Calculated properties

According to r2SCAN shifted to the HSE06 gap, Sr(ClO₃)₂ in Fdd2 has a direct absorption edge (α = 1 μm⁻¹) of 7.25 eV, a calculated optical absorption onset relative to Eg of 0.15 eV, a direct absorption edge (α = 10 μm⁻¹) of 7.28 eV, a direct absorption coefficient at 589 nm of 0.00 per μm and a theoretical maximum power conversion efficiency of a 0.5 μm thick solar cell from direct absorption of 0.0 %.
At the r2SCAN level, Mg₇SCl₁₂ in R3̄ shows a c-axis hole effective mass of 1.1 m_e.
At the r2SCAN level, Y₂NiPt₃In₂ in P3m1 shows a Drude plasma frequency of 4.47 eV, a root-mean-square Fermi velocity of 4.96 ×10⁵ m/s, a ρ0λ product of 13.6 ×10⁻¹⁶ Ω m², an ωp,min of 3.76 eV, a largest principal value of ωp of 4.78 eV and a ρλ along the most favorable axis of 11.8 ×10⁻¹⁶ Ω m².
According to r2SCAN, Pd₃SnSb in Cm has a bare intraband plasma frequency ħω_p of 4.85 eV, an unscreened plasma energy (minimum over polarisation directions) of 3.96 eV, a lowest-energy plasmon of 13.73 eV, a plasmonic FOM (−Re ε/Im ε) at 633 nm of 0.31, a solar absorptance of an opaque sample of 40 % and a visible light transmission (VLT) through a 10 nm film of 29 %.
At the r2SCAN+U+rVV10 shifted to the HSE06 gap level, Rb₃NaMnCl₆ in R3̄m shows a direct absorption edge (α = 1 μm⁻¹) of 5.53 eV, a calculated optical absorption onset relative to Eg of 0.65 eV, a direct absorption edge (α = 10 μm⁻¹) of 6.63 eV, a direct absorption coefficient at 589 nm of 0.00 per μm and a theoretical maximum power conversion efficiency of a 0.5 μm thick solar cell from direct absorption of 0.0 %.
At the r2SCAN level, Pm3DyO6 in R-3 shows an energy spacing of the two uppermost valence bands of 0.00 eV.
According to r2SCAN, La4In3Si in Pmm2 has a resistivity–mean free path product along the worst axis of 533 ×10⁻¹⁶ Ω m².
At the r2SCAN level, ScRh₂Si in I4/mmm shows a resistivity–mean free path product along the worst axis of 62.1 ×10⁻¹⁶ Ω m².
At the r2SCAN shifted to the HSE06 gap + SOC level, K₂CdI₂F₂ in I4/mmm shows a refractive index in the long-wavelength limit of 1.81, an ion-clamped dielectric constant of 3.28, a n(589 nm) of 1.86, a long-wavelength birefringence of 0.156, a Δn at 589 nm of 0.187 and an Abbe number of 25.
At the r2SCAN level, YCuTeS in R3̄m shows a calculated Eg^dir of 1.57 eV and a calculated E_gap with SO coupling of 1.21 eV.
At the r2SCAN level, Y₃AuZn₃ in Imm2 shows a Drude plasma frequency of 3.56 eV, a root-mean-square Fermi velocity of 3.94 ×10⁵ m/s, a ρ0λ product of 16.5 ×10⁻¹⁶ Ω m², an ωp,min of 2.21 eV, a largest principal value of ωp of 4.37 eV and a ρλ along the most favorable axis of 11.2 ×10⁻¹⁶ Ω m².
At the r2SCAN+rVV10 level, K2MgNp2Se6 in C2/m shows an energy above the hull (EAH) of 30 meV atom⁻¹, an atomization energy per atom of 4.28 eV atom⁻¹, a volumetric mass density of 5.22 g/cm3 and a heat of formation with spin-orbit effects included of -1.573 eV atom⁻¹.
According to r2SCAN+rVV10, MnSn₂Te₄ in C2/m has a logarithmic volume derivative of the magnetic moment of 0.38 and a B of 38.3 GPa.
At the r2SCAN+U level, Mg30TiVO32 in P4/mmm shows a Ti 3d electron count per atom (filled states) of 2.7, an occupied Ti 3d band center relative to the valence band maximum of -1.90 eV, a V 3d electron count per atom (filled states) of 3.6, an occupied V 3d band center relative to the valence band maximum of -2.11 eV, an O 2p electron count per atom (filled states) of 5.5 and an occupied O 2p band center relative to the valence band maximum of -5.92 eV.
According to r2SCAN+rVV10, Rb₂CeS₂Cl₂ in I4/mmm has a V/N of 32.9 Å³/atom.
According to r2SCAN+rVV10, Sr₄AuSb₂ in R3̄m has a C_abs/V of a small sphere in water (400–700 nm) of 9.2 μm²/μm³ and a C_abs/V of a small sphere in water (700–1350 nm) of 6.3 μm²/μm³.
According to r2SCAN, Cu2AuPSe4 in I-42m has a zz component of the Cu electric-field-gradient tensor in its principal axis system of -1.13 ×10²¹ V/m², an asymmetry parameter of the electric field gradient at Cu of 0.00, an unsigned quadrupole coupling constant (QCC) of Cu of 6.03 MHz, a max. NQR freq. (Cu) of 3.01 MHz, a zz component of the P electric-field-gradient tensor in its principal axis system of 0.112 ×10²¹ V/m² and an asymmetry parameter of the electric field gradient at P of 0.00.
At the r2SCAN level, Na₄CdSi₂Se₆ in C2 shows a zz component of the Cd electric-field-gradient tensor in its principal axis system of 2.06 ×10²¹ V/m², an asymmetry parameter of the electric field gradient at Cd of 0.56, a zz component of the Si electric-field-gradient tensor in its principal axis system of -3.32 ×10²¹ V/m² and an asymmetry parameter of the electric field gradient at Si of 0.13.
At the HSE06 level, ZrSn₂F₈ in C2/m shows a calculated bandgap of 5.06 eV.
According to r2SCAN+rVV10, Y₈CP₃Te₄ in R3̄m has a C11 of 152 GPa, a C12 of 38.7 GPa, a C13 of 52.8 GPa, a C33 of 141 GPa, a C44 of 64.1 GPa and a C14 of -18.5 GPa.
According to r2SCAN, Na2CeCu2S4 in C2/m has a zz component of the Na electric-field-gradient tensor in its principal axis system of 0.55 ×10²¹ V/m², an asymmetry parameter of the electric field gradient at Na of 0.33, an unsigned quadrupole coupling constant (QCC) of Na of 1.38 MHz, a max. NQR freq. (Na) of 0.703 MHz, a zz component of the Cu electric-field-gradient tensor in its principal axis system of 1.20 ×10²¹ V/m² and an asymmetry parameter of the electric field gradient at Cu of 0.57.
According to r2SCAN, CaPdPt in Imma has an average Bader volume of Ca of 13.2 Å3, an average Bader volume of Pd of 19.9 Å3 and an average Bader volume of Pt of 23.0 Å3.
At the r2SCAN+U level, Tl₂FeRhO₆ in R3 shows a V/N of 11.7 Å³/atom.
At the r2SCAN level, LaNiIr₂ in R3̄m shows a density of states at the Fermi level with spin-orbit coupling of 0.66 per eV per atom and a spin-orbit-corrected cohesive energy E_coh of 5.89 eV atom⁻¹.
According to r2SCAN, RhGaGe in Ima2 has a Rh 4d electron count per atom (filled states) of 8.4, a normalized first moment of the occupied Rh 4d projected density of states about EF of -3.00 eV, a Ga 4s electron count per atom (filled states) of 1.2, a normalized first moment of the occupied Ga 4s projected density of states about EF of -6.26 eV, a Ga 4p electron count per atom (filled states) of 1.9 and a normalized first moment of the occupied Ga 4p projected density of states about EF of -4.22 eV.
According to HSE06, BiCuPdTe₃ in P2₁2₁2₁ has a calculated Eg^dir of 0.90 eV, a calculated E_gap with SO coupling of 0.38 eV and a calculated direct band gap with SOC of 0.57 eV.
According to r2SCAN+U shifted to the HSE06 gap, Na₄NiF₆ in R3̄c has a direct absorption edge (α = 1 μm⁻¹) of 6.60 eV, a calculated optical absorption onset relative to Eg of 0.16 eV, a direct absorption edge (α = 10 μm⁻¹) of 8.01 eV, a direct absorption coefficient at 589 nm of 0.00 per μm and a theoretical maximum power conversion efficiency of a 0.5 μm thick solar cell from direct absorption of 0.0 %.
According to r2SCAN+rVV10, CuGaGeTe₄ in I4̄ has an energy spacing of the two uppermost valence bands of 0.00 eV.
According to r2SCAN+rVV10, Sr₂CaPd₃Bi₄ in P4̄m2 has a real part of the dielectric function at 633 nm of 2.9 and an optical dielectric constant (imaginary part, 633 nm) of 9.2.
According to r2SCAN, Mn2Co2RhPtAl2 in P-4m2 has a C11 of 329 GPa, a C12 of 68.4 GPa, a C13 of 149 GPa, a C33 of 251 GPa, a C44 of 131 GPa and a C66 of 52.9 GPa.
At the r2SCAN+rVV10 level, TlBr₂F in C2/m shows a first-neighbor distance r(Tl–F) of 2.23 Å and a first-neighbor distance r(Tl–Br) of 2.72 Å.
At the r2SCAN level, Y2Ni3Ge2 in C2/m shows a C_abs/V of a small sphere in water (400–700 nm) of 18 μm²/μm³ and a C_abs/V of a small sphere in water (700–1350 nm) of 6.4 μm²/μm³.